Simulation summary

At the PBEsol on r²SCAN geometries level, dissolved Pt in TaN [P-6m2, hexagonal] (chemical potentials bounded by the elemental phases or spontaneous vacancy formation, competing compounds not considered) (remark: the same calculation in r2SCAN missed its lab check; this route is in doubt) shows a Q (V_N mechanism, equilibrium, Ta-rich, from the most stable site) of 8.29 eV and a Q (V_N mechanism, equilibrium, N-rich, from the most stable site) of 16.30 eV.
According to rev-vdW-DF2, the reaction Ir(CH2CHCH2)(CH2CHCH)* → Ir(CH2CHCH2)* + CH2CHCH* on Al/Ir-terminated IrAl(110) precovered with 5.9 AlCl per nm² (surface cell area 1.02 nm²) (remark: this method puts whole depositions too far uphill; the layer rearranges into a higher form than its reference, and a lower one may exist; an adsorbed state may be short-lived) has a ΔE of reaction with adsorbates at infinite separation of -2.16 eV.
According to B3LYP-D4/C-PCM, the third transition state in the aqueous cleavage of the Hf-O bond of Hf(OSiH3)2(OH)-OSiH3 (a cluster model of a silicate of Hf) by H3PO4 (3 further explicit waters, etchant at 1 mol/L, a path on which the metal first binds the new group; at this point: Hf-O breaks) has a length of the Hf–O bond to the leaving group of 2.856 Å and a magnitude of the imaginary frequency ν‡ of 85 1/cm.
At the LDA on r²SCAN+rVV10 geometries level, a freestanding (100)-oriented Hf0.5Zr0.5O2 thin film 6 cation layers thick, cut from the ferroelectric orthorhombic Pca2_1 phase (polar axis c, Hf and Zr in alternate planes, 1×2 cell, bare, doped with 1 La for Hf and 1 F for O per 51 Å² cell, dopants in the second cation layer at the face with the lower vacuum level before doping) (remark: not checked against measurements) shows a La solution energy with hexagonal La2O3 and HF as sources and monoclinic HfO2 and H2O as sinks of -1.162 eV per La and a doping-induced change in the vacuum-level step (face with the higher undoped vacuum level minus face with the lower) of -0.53 eV.
According to optB88-vdW//rev-vdW-DF2, adsorbed SiIN(C(CH3)(NCH(CH3)2))(CH(CH3)2) on CoSi2(110) (Co/Si termination) (remark: the same calculation in rev-vdW-DF2 missed its lab check) has a formation energy against CH4(g), NH3(g), SiH4(g), HI(g) and H2(g) of 3.80 eV.
At the rev-vdW-DF2//r²SCAN+rVV10 level, the etch step *Ga + *SbH2 + HF(g) → *Ga-F + SbH3(g) (HF turning SbH2 into SbH3; once the site has reacted with 2 HF) on GaSb(110) at zero adsorbate coverage (1.58 nm² surface cell) (remark: not checked against measurements; a higher saddle may lie on the way; the reference surface relaxed to a lower form) shows an energy barrier from the adsorbed state of 0.85 eV, a transition state energy with respect to the separated reactants of 0.38 eV and a barrier for the reverse step, starting from the adsorbed products of 0.13 eV.
At the ωB97X-D3(BJ) level, the transition state of the gas-phase ligand exchange Pt(CH3)2(cod) + SiH2I2 → Pt(CH3)(cod)I + SiH2ICH3 (singlet path, step 1 of 2; cod: 1,5-cyclooctadiene) shows a magnitude of ν_imag of 23 1/cm, a bond length d_Pt–Si of the additional bond between the two reacting species of 2.39 Å, a Mayer bond order of the additional Pt–Si bond between the two reactants of 0.84 and a sum of Hirshfeld atomic charges Σq over the fragment from reactant 1 of 0.53 e.
According to ωB97M-V//r²SCAN+rVV10, the ligand transfer F* + HBr → Br* + HF, which hands Br to a top Zr atom (originally bonded to 5 F and 3 O) on surface-fluorinated monoclinic ZrO2(-111) (F coverage: 18.0 atoms/nm²) (1.33 nm² surface cell) (remark: not checked against measurements; the starting site has a lower form; the surface is metastable, as it has a lower form) has a lowest bound-state energy found, referenced to the separated reactants of -0.45 eV.
According to r²SCAN-D4 on a saddle from the learned potential OrbMol-v2, the gas-phase ligand exchange Pt(MeCp)(CH3)3 + GeH4 → PtH(MeCp)(CH3)2 + GeH3CH3 (remark: not checked against measurements; DFT didn't confirm this saddle) has a saddle-point electronic energy on the singlet PES relative to the reactant asymptote of 119.2 kJ mol⁻¹.
At the RPBE on r²SCAN+rVV10 geometries level, lone zirconium atom on a free-standing one-layer h-BN membrane with a 21.8° pentagon/heptagon tilt grain boundary of the N-N bonded type (remark: not checked against measurements; a trap on the path costs more to leave; from below, a trap on the path costs more to leave; the highest hop lies on one face, not in the crossing; assumes that the spin changes freely) shows a permeation barrier through the sheet from the upper side, relative to the adsorption site where the atom lands of 0.56 eV and an Ea for penetration of the sheet from below, from the landing site of 0.65 eV.
According to DFT-r2SCAN, an O atom (bonded to 4 In; to 3 In without the defect; 2.86 Å from the defect) at interstitial H (charge -1; as H on metal; nearest metals In at 1.8 Å, In at 2.3 Å, In at 2.4 Å, In at 3.6 Å and In at 3.7 Å) in amorphous In-Zn-O with In:Zn = 5:1 (remark: not checked against measurements; a learned potential made the glass; usually not the lowest form at this charge; includes a lasting rearrangement of the glass; without the cell's charged background, about 0.2 eV higher per unit of positive charge; with the core hole its sign may differ) has an initial-state ΔBE(O 1s) vs. the O mean in the defect-free film of 0.31 eV and an initial-state O 1s core-level binding energy shift relative to the same atom in the defect-free structure of 0.15 eV.
According to RPBE//r²SCAN+rVV10, the removal of one surface atom as NH3(g) on originally adsorbate-free β-Si3N4(10-10) following uptake of 13.6 H atoms nm⁻² (1.32 nm² surface cell) (remark: not checked against measurements; a rebuilt layer, which a real surface needn't reach; an upper bound) has a removal energy at the easiest site found, with any ligands taken from the surface of 0.07 eV.
According to r²SCAN+rVV10, a C atom (bonded to 2 H and 2 C; one of 4 alike) of intact adsorbed HexSH on a-Al2O3 with OH coverage of 7.2 nm⁻² (surface coverage 0.45 nm⁻²) (remark: one small patch, and a learned potential made the glass; the surface is metastable, as it has a lower form) has a bond length d(C-H) of 1.10 Å, a d(C–C) of 1.53 Å and a vertical offset Δz from the highest non-H atom of the pre-adsorption surface of 1.2 Å.
According to DFT-r2SCAN, a substitutional As impurity adjacent to an interstitial N atom (As_Si–N_i) in Si (N↑ − N↓ equivalent to 1 μB at q = +1 and 0 μB at q = 0) (remark: one charge is never the lowest (negative U); one charge would lose its carrier to a band; from an extrapolated curve; such barriers missed their lab check, and real ones can be far lower) has an electron capture barrier from Marcus theory (initial charge state +1) of 0.26 eV and a hole capture barrier from Marcus theory (initial charge state 0) of 0.14 eV.
At the r²SCAN with HSE06 band edges level, Ni on the B site (Ni_B) in Al7BN8 [Cm, monoclinic] (chemically ordered alloy, growth conditions giving the lowest formation energy, Δμ(Ni) = 0 eV, Δμ(B) = -1.72 eV with respect to elemental Ni and B) (remark: a lower state may be missing; the host itself is unstable; the chemical potentials are unsure; not converged with the cell's size; the defect may not keep this charge in a larger cell; an unsure finite-size correction; not checked against measurements) shows a formation energy E_f of the defect with charge +3 for a Fermi level at the top of the valence band of 0.32 eV.
At the DD-PBE0 + transition-state theory with r²SCAN prefactors level, a-In-Ti-O (In:Ti = 5:1) containing an H_i defect (sample #4, 155 atoms) (remark: a learned potential made the glass; the activation energy is too high, to judge by measurements on In-Ga-Zn oxides) shows a log10 D (cm²/s) at 100 °C, q = +1 of -15.1, a log10 D (cm²/s) at 200 °C, q = +1 of -12.2, a log10 D (cm²/s) at 300 °C, q = +1 of -10.3 and a log10 D (cm²/s) at 400 °C, q = +1 of -9.1.
At the PBE0-D3(BJ)/SMD//B3LYP-D4 level, the wet-etch step in which acid hydrolysis with H3O⁺(aq) breaks the Si-O bond of SiF3-OB(OH)2 (model cluster for borosilicate glass) (3 extra explicit H2O, [etchant] = 1 M, associative pathway) (remark: this method missed its lab check; the change with temperature is unreliable; probably too high, as the hydronium must stay beside the bond) shows a log10(k_Eyring/s⁻¹) per bond at 80 °C with 1 mol/L etchant of 2.3 and a log10(k_Eyring/s⁻¹) per bond at 160 °C with 1 mol/L etchant of 2.3.
According to r²SCAN-D4/SMD//B3LYP-D4 with 12 explicit outer waters, the aqueous equilibrium [Ce(C2H4O2)(OH)(H2O)7]³⁺ ⇌ [Ce(C2H3O2)(OH)(H2O)5]²⁺ + 2 H2O + H⁺ (ligand, in any protonation state: acetate) (remark: the same calculation in ωB97M-V/SMD missed its lab check; the method's mean absolute error on like measurements is 2.6 log units) has an acid dissociation constant (pKa) at 25 °C of -2.5.
At the B3LYP-D4/C-PCM level, the first transition state in the aqueous cleavage of the Ge-O bond of GeH(GeH3)2-OH (a cluster model of germanium) by OH⁻ (3 further explicit waters, etchant at 1 mol/L, associative path; at this point: Ge-O forms and H transfer) shows a length of the Ge–O bond to the leaving group of 1.874 Å, a magnitude of the imaginary frequency ν‡ of 633 1/cm, a germanium–oxygen separation along the forming bond of 2.757 Å and a bond angle between the attacking and departing groups of 171 degrees.
At the r²SCAN+rVV10 level, SiH2Cl2 on GaAs(110) with every top Ga capped by one OH and every top As capped by one H (intact molecule, surface coverage 0.74 nm^-2) (remark: the surface is metastable, as it has a lower form; at best metastable, as a reacted form is lower in r2SCAN+rVV10) shows a minimum Si-O distance between adsorbate Si and surface O of 1.88 Å, a shortest hydrogen bond donated by surface O-H groups, H···Cl distance of 2.26 Å, a largest change in silicon-chlorine bond length on adsorption of 0.180 Å and a largest change in silicon-hydrogen bond length on adsorption of 0.013 Å.
According to RPBE//r²SCAN+rVV10, the removal of one surface atom as YBr3(g) on initially clean bixbyite Y2O3(111) with 3.1 O atoms per nm² each replaced by 2 Br (1.94 nm² surface cell) (remark: not checked against measurements; a rebuilt layer, which a real surface needn't reach; an upper bound) has a removal energy at the easiest site found, with any ligands taken from the surface of 4.17 eV.
At the DD-r²SCAN level, C on the O site adjacent to Sn on the Hf site (C_O–Sn_Hf) in m-HfO2 (3-coordinate O site, mean O–Hf bond length 2.08 Å, spin-only moments 1 μB (charge +3) and 0 μB (charge +2)) (remark: it has rearranged away from the named sites; one charge is never the lowest (negative U)) shows a (3+/2+) defect level above the top of the valence band of 2.60 eV and a (3+/2+) defect level below the bottom of the conduction band of 3.98 eV.
According to DFT-r2SCAN, N on the Te site adjacent to a Te-site vacancy (N_Te–V_Te) in ZnTe (charge +1, Cs symmetry, local vibrational mode: the highest of 6 found about its light atoms, mainly a stretch of Zn-N) (remark: the structure may be metastable in r2SCAN; further local modes may be missing) has an isotopic shift in harmonic frequency on replacing the defect's ¹⁴N with ¹⁵N of -17.5 1/cm.
According to r²SCAN+rVV10, a C atom (bonded to 2 H, C and Zn) of intact adsorbed ZnEt2 on bare W(110) (coverage 0.88 per nm²) (remark: at best metastable, as a reacted form is lower) has a d_min(C–H) of 1.09 Å, a max. C-H bond distance of 1.10 Å, a d(C–C) of 1.52 Å, a bond length d(C-Zn) of 1.98 Å and a vertical offset Δz from the highest non-H atom of the pre-adsorption surface of 3.6 Å.
According to DFT-r2SCAN, an O vacancy near the interface of amorphous Al2O3 on β-Ga2O3(-201) (1.1 Å into the amorphous Al2O3 from interface 1, at a site bonded to 3 Al) (remark: one site in one model; not converged with the cell's size; a lower structure may be missing; the same calculation in HSE06 missed its lab check) has a (+2/0) CTL referenced to the VBM of β-Ga2O3 of 2.70 eV.
At the HISS level, a Ti-site vacancy (V_Ti) in anatase TiO2 [I41/amd, tetragonal] (net magnetization 1 μB (q = -1), 0 μB (q = -2), metastable geometry for q = -2) (remark: one charge is never the lowest (negative U); the host also self-traps holes; such values missed their lab check) shows a vertical emission energy for recombination of a valence band hole with the defect in charge state -2 of 1.18 eV.
At the PBEsol + Landauer transport level, N-doped Σ27 (115)[1-10] symmetric tilt grain boundary in fcc Cu (interstitial solute, 3.01×10¹⁴ atoms/cm²) (remark: the same calculation in r2SCAN missed its lab check on pure metals' clean boundaries; may depend on the cell's size; may not be converged) shows an excess specific resistance relative to the clean boundary of 0.26 fΩ m², a resistance-area product of 0.381 fΩ m², a R̄ of 30.1 % and a Landauer conductance divided by cross-sectional area of 0.7908 ×10¹⁵ S/m².
According to r²SCAN+rVV10//rev-vdW-DF2, Mo((CH3)3CN)2(N(CH3)2)2* → Mo(CH3C(CH2)(CH3)N)((CH3)3CN)(N(CH3)2)2* + H* on Mo(321) at an Si precoverage of 5.4 nm⁻² (surface cell area 1.67 nm²) (remark: the same calculation in rev-vdW-DF2 missed its lab check on clean surfaces' barriers; the clean surface was searched harder than the layer) has a ΔETS relative to the clean surface (gas-phase reference for both) of 2.18 eV.
According to r²SCAN on HSE06 geometries, Os on the Sn site (Os_Sn) in rutile SnO2 (charge +3, spin 1/2, about D2h symmetry, nucleus: Sn with 6 O at 2.03 to 2.18 Å, 3.24 Å from the atom with the most spin, mean of 2 alike) (remark: the isotropic part lacks core polarization) has an isotropic ¹¹⁹Sn hyperfine coupling constant A_iso of -684 MHz and an axial component b of the tin-119 hyperfine tensor (A∥ = A_iso + 2b) of -25.6 MHz.
According to a mean-field microkinetic model on rev-vdW-DF2 (worse than guessing on published processes), thermal ALD of Ir on Ir(211) from Ir(CH2CHCHCH2)Cp, then O3 (doses: 10 Pa for 2 s then 100 Pa for 10 s, with 5 s purges) (remark: this model missed its lab check; every site acts as a step edge in the model; the precursor already loosens a ligand as it lands; the model has no sink for the precursor's carbon, so any that stays limits growth; no sign that the precursor is stable; crowding rests on a rough rule; saturation is unsure, as dense layers rebuild the surface; rests on which adsorbates are assumed to crowd each other; the precursor may go on decomposing, so the real window may end far lower; the film may be impure; by-products leave only because the model's crowding weakens their binding; near this end, the outcome rests on a by-product's vapour pressure, which is very unsure; near this end, etching may be this functional's error) has an upper temperature limit of the ALD window (scanned from 50 to 400 °C) of 375 °C.
At the PBEsol on r²SCAN geometries level, vacancy-mediated migration of Li in Ti [P63/mmc, hexagonal] (substitutional on the Ti site, paired with V_Ti) (remark: not checked against measurements; a structure wasn't relaxed in its final electronic state) shows an in-plane migration barrier, (001) plane of 0.49 eV, an upper bound on the migration barrier for three-dimensional diffusion of 0.61 eV, a highest saddle-point energy for solute jumps, relative to the most stable solute–vacancy pair of 0.46 eV and a binding energy of the solute–vacancy pair (positive values mean binding) of 0.10 eV.
According to ωB97M-V/SMD//B3LYP-D4, the aqueous cleavage of the Hf-O bond of Hf(OSiH3)2(OH)-OSiH3 (a cluster model of a silicate of Hf) by H3PO4 (3 further explicit waters, etchant at 1 mol/L, a path on which the metal first binds the new group) (remark: this method missed its lab check; includes the metal's uptake of water; the metal may hold too few waters; forms with a further bridge, which can be much lower, were left out) has a reactant-complex free energy at 25 °C, referenced to the free reactants of -62.5 kJ mol⁻¹, a G_rel of the 1st TS (forming Hf–O bond, 25 °C, zero at separated reactants) of -22.6 kJ mol⁻¹, a free-energy difference at 25 °C (first intermediate, with the bond intact and a non-water entering group attached to the metal, minus separated reactants) of -88.1 kJ mol⁻¹, a ΔG‡ of TS2 (2 H transfers) measured from the separated reactants at 25 °C of -61.0 kJ mol⁻¹, a Gibbs free energy change at 25 °C from the separated reactants to the second intermediate, with the bond intact and a new non-water ligand on the metal center of -67.0 kJ mol⁻¹ and a TS3 free energy vs. free reactants (Hf-O bond rupture, 25 °C) of -31.1 kJ mol⁻¹.